Computed values

Crystal & Symmetry & Theory & Result \\
\hline
AuAlS$_{2}$ & No. 122 & r2SCAN & orientationally averaged effective hole mass (harmonic average) 0.765 mₑ; frequency of the highest optical mode at Γ in the computed cell 445.2 cm^-1 \\
BaMg2SbBi & P3m1 & r2SCAN & orientationally averaged effective hole mass (harmonic average) 0.219 mₑ; modulus of rigidity (Hill average) 25.85 GPa; E$_{VRH}$ 63.14 GPa; elastic stiffness constant C$_{11}$ 72.70 GPa; elastic stiffness constant C$_{12}$ 21.14 GPa \\